DFT results

r2SCAN-D4//ωB97X-D3(BJ) gives the gas-phase dissociative ionization e⁻ + RuEt(CO)2 → RuEt(CO) + CO⁺ + 2 e⁻ (remark: not checked against measurements) a 0 K thermochemical threshold energy of 15.98 eV.

HSE06 gives Vac_Zr in baddeleyite (zirconium oxide) (charge -3, spin 1/2, about C1 symmetry, nucleus: Zr with 7 O at 2.04 to 2.29 Å, 2.06 Å from the atom with the most spin) (remark: this charge is never the stable one; the isotropic part is numerically unsure by about 3 MHz; the isotropic part lacks core polarization) an isotropic hyperfine parameter a for zirconium-91 of 11.3 MHz.

HSE06 on r2SCAN geometries predicts that an O atom (bonded to 2 In and 1 Zn at 1.90 to 2.08 Å) in InGaZnO4 (amorphous, low density, 5.24 g/cm³) (pristine, quenched model 8) (remark: such values missed their lab check; a learned potential made the glass) has a ¹⁷O quadrupolar coupling constant C_Q of 5.04 MHz.

ωB97X-D3(BJ) gives the gas-phase reaction WCl5 + Si(NH2)4 → W(NHSi(NH2)3)Cl4 + HCl (second reactant: a molecular model of an amino group; surface modeled: silicon nitride) a length of the reacting W–Cl bond in the first reactant of 2.30 Å, a Mayer bond order of the first reactant's reacting tungsten–chlorine bond of 1.10, a Hirshfeld charge of W in the first reactant of 0.51 e, a separation between the H and N atoms of the second reactant's reacting bond of 1.01 Å and a Mayer bond order of the reacting H-N bond in the second reactant of 0.95.

r2SCAN+rVV10 predicts that monoclinic P21/c Hf0.5Zr0.5O2 doped with 6.25% Ge on the cation sites (in-plane cell vectors of the polar phase's (111) plane scaled by +1% biaxial strain, own orientation of lowest energy, one special quasi-random Hf15Zr15Ge2O64 cell) (remark: not checked against measurements; the monoclinic phase is strongly distorted) has a relative energy with respect to the ferroelectric Pca2_1 film of 35.3 meV per formula unit.

PBEsol + Landauer transport predicts that P on the Al site at the Σ5 (310)[001] symmetric tilt grain boundary of L1_2 Al3Sc (1.89 solute atoms/nm²) (remark: the same calculation in r2SCAN missed its lab check on pure metals' clean boundaries; may not be converged) has a segregation-induced change in GB specific resistance of 0.33 fΩ m², a specific resistance (resistance × area) of 2.09 fΩ m², a mean reflection coefficient for electrons of 54.8 % and a Landauer–Büttiker conductance per unit area of 0.2626 ×10¹⁵ S/m².

r²SCAN predicts that an O atom (bonded to 3 Ga; 2.42 Å from the defect) (the lower in shift of 2 such) at an O vacancy holding one H (charge -1; as H on metal; the missing O was bonded to 3 Ga; nearest metals Ga at 1.3 Å, Ga at 1.8 Å, Ga at 2.5 Å, Ga at 3.0 Å and Ga at 3.1 Å) in a-Ga2O3 (remark: not checked against measurements; a learned potential made the glass; metals trap two of the electrons, and in HSE06 such forms are almost never as stable as charge +1; without the cell's charged background, about 0.2 eV higher per unit of positive charge; with the core hole its sign may differ) has an initial-state oxygen 1s core-electron binding energy minus its mean value in the film without defects of -0.04 eV and an initial-state chemical shift of the O 1s XPS binding energy from the same atom's defect-free value of -0.03 eV.

ωB97X-D3(BJ) gives gaseous HfCp2Me2 (name: bis(cyclopentadienyl)dimethylhafnium) a zero-point energy of 6.566 eV.

HSE06 ΔSCF on r2SCAN geometries gives an O atom (neighbours In at 2.15 Å (which has 6 O), In at 2.21 Å (5 O), In at 2.34 Å (5 O), In at 2.40 Å (5 O); 2.6 Å from the defect) at interstitial H (charge -1; as H on metal; nearest metals In at 1.9 Å, In at 2.0 Å, In at 2.2 Å, Zn at 2.9 Å and Ga at 3.2 Å) in amorphous multicomponent oxide with In, Ga and Zn cations in a mole ratio of 2:2:1 (remark: not checked against measurements; a learned potential made the glass; usually not the lowest form at this charge; without the cell's charged background, about 0.2 eV higher per unit of positive charge) an O 1s BE shift vs. mean O BE of the defect-free film of -0.45 eV.

r²SCAN gives monoclinic P21/c Hf0.5Zr0.5O2 with 12.5% cation-site In doping and 3.12% of O sites vacant for charge compensation (σ = 0, single SQS configuration, Hf14Zr14In4O62) (remark: not checked against measurements) an ε_∞ (mean) of 4.59.

r2SCAN+rVV10 predicts that Ru_5 on clean β-Si3N4(0001) (most stable flat-lying geometry) (remark: the surface is metastable, as it has a lower form) has a shortest Ru-Ru bond length in the cluster of 2.21 Å, a minimum distance to surface N atoms of 1.94 Å, a Bader charge transfer from the cluster to the support (positive when the cluster loses electrons) of 0.59 e, a Hirshfeld net spin population N↑ − N↓ of the cluster of 3.9 Bohr magnetons and an adhesion energy relative to the free cluster frozen in its supported geometry (positive = bound) of 16.93 eV.

ωB97M-V/C-PCM//B3LYP-D4 gives the aqueous cleavage of the Ge-Si bond of GeH(GeH3)2-SiH3 (a cluster model of SiGe) by F⁻ (3 further explicit waters, etchant at 1 mol/L, direct path with no adduct) (remark: this method missed its lab check; ωB97M-V's barriers for Ge and SiGe are far above those from measured etch rates) an effective activation Gibbs energy at 25 °C (maximum rise above the lowest preceding minimum, reactants included) of 179.8 kJ mol⁻¹ and a log10(k_Eyring/s⁻¹) per bond at 25 °C with 1 mol/L etchant of -18.7.

HSE06 (partly with r2SCAN force constants) + T-matrix and Boltzmann transport gives F_O in wurtzite zinc(II) oxide [P63mc] (defects of charge +1 at 1×10²⁰ cm⁻³, no scattering by free electrons or holes, mean over crystal directions) (remark: the same calculation in r2SCAN missed its lab check on dopants that give free carriers; the defect's scattering is probably a little low) a decrease in the lattice contribution to the thermal conductivity at 300 K of 17 % and an excess thermal resistivity at 300 K of 3.9 m K/kW.

optB88-vdW//rev-vdW-DF2 predicts that the Mo(CO)4* fragmentation step giving Mo(CO)3* + CO* on an Mo(321) slab (remark: this method puts whole depositions too far uphill) has a ΔE_r (each adsorbed species calculated separately) of -0.45 eV.

PBEsol on r2SCAN+rVV10 geometries predicts that a freestanding (-111)-oriented monoclinic Hf0.5Zr0.5O2 (P21/c) thin film with a thickness of 8 cation layers (4 H2O adsorbed on each side of the slab per 44 Å² cell, alternating Hf and Zr cation planes) (remark: not checked against measurements; some molecules are loosely bound and turn easily; sensitive to the arrangement of H) has a magnitude of the vacuum-level step across the film of 0.03 eV.

r2SCAN+rVV10 predicts that the reaction OH* + CF3COOH → O2CCF3* + H2O (surface group's replacement) on hydroxylated (101) surface of α-cristobalite SiO2, 4.9 OH nm⁻², all single silanols (1.63 nm² supercell) has a Si-O bond length of the newly formed bond in the product of 1.68 Å.

TASK on r2SCAN geometries predicts that InP (space group F-43m) doped with 7.3×10²⁰ cm⁻³ Si occupying 3.7% of the P sublattice (ordered doping with neutral centers, lattice parameters constrained to undoped r2SCAN+rVV10 values, excluding spin-orbit coupling) (remark: the same calculation in HSE06 missed its lab check) has a computed energy gap change of the dopant-free host with an equal number of holes in a homogeneous neutralizing background of 0.017 eV, an absorption-edge upshift ΔE (undoped host + jellium, same hole concentration p) of 0.385 eV, a m*_opt (undoped host + jellium, same hole concentration) of 0.503 m_e and a bare plasma frequency ω_p of the pristine host at equal hole density in a uniform neutralising background of 1.41 eV.

B3LYP-D4/C-PCM with 12 explicit outer waters predicts that the aqueous [Ru(C4H5NO4)(H2O)3]⁺ ion (octahedral, doublet, ligand bound by 1 amine N and 2 carboxyl O; ligand, in any protonation state: iminodiacetate) has a Ru–O(ligand carboxyl) bond distance (mean) of 1.998 Å, a mean Ru–N_amine distance of 2.085 Å, a d_avg(Ru–OH₂) of 2.088 Å, a number of hydrogen bonds donated to outer-sphere water molecules of 7 and a number of solute–outer water hydrogen bonds with the solute as acceptor of 4.

CCSD(T)//PBE0-D3(BJ) predicts that the gas-phase reaction WO(NMe2)4 → W(O)H(NMe2)3 + MeN=CH2 (remark: not checked against measurements) has a ΔH_rxn at 298 K of 124.0 kJ mol⁻¹.

r²SCAN gives TiN [Fm-3m] (in shear on (110) along [1-10], other stresses relaxed) a length of the most stretched Ti–N bond at 0% shear strain of 2.116 Å, a length of the most stretched Ti–N bond at 1.4% shear strain of 2.131 Å, a length of the most stretched Ti–N bond at 3.5% shear strain of 2.155 Å, a length of the most stretched Ti–N bond at 7% shear strain of 2.200 Å and a length of the most stretched Ti–N bond at 10.5% shear strain of 2.249 Å.

RPBE + defect scattering theory predicts that Ir_Ru in cubic ruthenium monoaluminide (RuAl) [Pm-3m] (remark: not checked against measurements; spin-orbit coupling would change it) has a specific residual resistivity (dilute limit) of 0.360 μΩ cm per at.%.

ωB97M-V/SMD//B3LYP-D4 gives the aqueous cleavage of the Sn-O bond of Sn(OH)3-OGa(OH)2(H2O) (a cluster model of an oxide of In, Ga, Zn or Sn, such as IGZO or ITO) by HF2⁻ (3 extra explicit H2O, [etchant] = 1 M, incoming ligand coordinates to the metal first) (remark: this method missed its lab check; the metal has fewer neighbors than in many solids, so may react far more easily than its film; the metal may hold too few waters; ωB97M-V's barriers on metals are below measured ones; forms with a further bridge, which can be much lower, were left out) an effective activation Gibbs energy at 25 °C (maximum rise above the lowest preceding minimum, reactants included) of 43.7 kJ mol⁻¹ and a log10(k_Eyring/s⁻¹) per bond at 25 °C with 1 mol/L etchant of 5.1.

transition-state theory with Eckart tunneling on PBE0-D3(BJ)//ωB97X-D3(BJ) gives the reaction TaCl5(g) + SiH3N(CH3)2(g) → Ta(N(CH3)2)Cl4(g) + SiH3Cl(g) (ligand exchange) (remark: not checked against measurements) a log10(k_∞/cm³ molecule⁻¹ s⁻¹) at 100 °C of -18.5, a log10(k_∞/cm³ molecule⁻¹ s⁻¹) at 200 °C of -18.0, a log10(k_∞/cm³ molecule⁻¹ s⁻¹) at 300 °C of -17.6 and a log10(k_∞/cm³ molecule⁻¹ s⁻¹) at 400 °C of -17.3.

LDA predicts that lanthanum-doped wurtzite GaN (16.7% of cation sites) ((0001) film, -3% biaxial strain, one Ga40La8N48 SQS, single-domain) (remark: not checked against measurements) has a piezoelectric stress coefficient e33 of 0.59 C m⁻², a piezoelectric stress coefficient e31 of -0.78 C m⁻², a piezoelectric stress coefficient e15 of -0.69 C m⁻² and a clamped-film piezoelectric coefficient e31,f of -1.01 C m⁻².